Computed values

Calculations on zinc blende gallium(III) antimonide with SCAN (remark: doubtful: so small a gap may close between the k-points) yield a calculated band gap of 0.05 eV. As measured, it has a band gap of 0.68 eV (zinc-blende, direct).